Simulation summary

According to LAK on r2SCAN geometries, an O atom (bonded to 3 Ga; 2.39 Å from the defect) at interstitial H (charge -1; as H on metal; nearest metals Ga at 1.6 Å, Ga at 2.2 Å, Ga at 2.6 Å, In at 2.8 Å and Ga at 3.1 Å) in amorphous ternary oxide containing indium and gallium in a mole ratio of 1 to 2 (remark: such values missed their lab check; a learned potential made the glass; usually not the lowest form at this charge) has a quadrupole coupling C_Q of ¹⁷O of 4.62 MHz.
At the HSE06 on r2SCAN geometries level, an O atom (bonded to 4 In; 3.52 Å from the defect) at an O vacancy holding two H (charge 0; as two H on metals; the missing O was bonded to 4 In; nearest metals In at 1.7 Å, In at 2.4 Å, In at 2.4 Å, In at 2.8 Å and Zn at 3.7 Å) in amorphous ternary oxide containing indium and zinc in a mole ratio of 2 to 1 (remark: such values missed their lab check; a learned potential made the glass; includes a lasting rearrangement of the glass) shows a quadrupole coupling C_Q of ¹⁷O of -2.45 MHz.
At the r²SCAN level, an O atom (bonded to 1 In and 2 Ga; 3.68 Å from the defect) at an O vacancy (charge 0; the missing O was bonded to 3 Ga; nearest metals Ga at 1.9 Å, Ga at 2.2 Å, Ga at 2.4 Å, Ga at 2.6 Å and Ga at 3.9 Å) in amorphous ternary oxide containing indium and gallium in a mole ratio of 1 to 5 (remark: such values missed their lab check; a learned potential made the glass) shows a quadrupole coupling C_Q of ¹⁷O of -4.03 MHz and a field-gradient asymmetry η of 0.53.
According to LAK on r2SCAN geometries, an O atom (bonded to 2 Ga and 1 Zn at 1.84 to 1.95 Å) in amorphous mixed oxide of indium, gallium and zinc in the atomic proportions 1:1:2 (defect-free, melt-quenched sample 7) (remark: such values missed their lab check; a learned potential made the glass) has a quadrupole coupling C_Q of ¹⁷O of 4.32 MHz.
According to HSE06 on r2SCAN geometries, an O atom (bonded to 2 In and 2 Zn; 3.54 Å from the defect) at an O vacancy holding one H (charge +1; as H on metal; the missing O was bonded to 1 In, 2 Ga and 1 Zn; nearest metals Ga at 1.9 Å, In at 2.4 Å, Zn at 2.5 Å, Ga at 2.6 Å and Ga at 3.5 Å) in amorphous mixed oxide of indium, gallium and zinc in the atomic proportions 3:2:1 (remark: such values missed their lab check; a learned potential made the glass) has a quadrupole coupling C_Q of ¹⁷O of 3.36 MHz.
At the LAK on r2SCAN geometries level, an O atom (bonded to 1 In, 1 Ga and 2 Zn; 2.54 Å from the defect) at an O vacancy (charge +2; the missing O was bonded to 2 In and 2 Zn; nearest metals In at 2.2 Å, Zn at 2.5 Å, Zn at 2.5 Å, Zn at 2.9 Å and Zn at 3.2 Å) in amorphous mixed oxide of indium, gallium and zinc in the atomic proportions 5:1:6 (remark: such values missed their lab check; a learned potential made the glass; includes a lasting rearrangement of the glass) shows a quadrupole coupling C_Q of ¹⁷O of -2.90 MHz.
At the r2SCAN with semicore states level, an O atom (bonded to 1 Ga and 3 Zn at 1.89 to 2.12 Å) in amorphous mixed oxide of indium, gallium and zinc in the atomic proportions 1:3:6 (defect-free, melt-quenched sample 8) (remark: such values missed their lab check; a learned potential made the glass; the sign means little, as η is near 1) shows a quadrupole coupling C_Q of ¹⁷O of 3.53 MHz.
According to LAK on r2SCAN geometries, an O atom (bonded to 1 In and 3 Zn; 3.59 Å from the defect) at an O vacancy holding one H (charge -1; as H on metal; the missing O was bonded to 2 In and 2 Zn; nearest metals Zn at 1.8 Å, Zn at 2.0 Å, In at 2.3 Å, In at 2.7 Å and Zn at 3.4 Å) in amorphous ternary oxide containing indium and zinc in a mole ratio of 1 to 5 (remark: such values missed their lab check; a learned potential made the glass; it may ionize in a larger cell; metals trap two of the electrons, and in HSE06 such forms are almost never as stable as charge +1) has a quadrupole coupling C_Q of ¹⁷O of 2.66 MHz.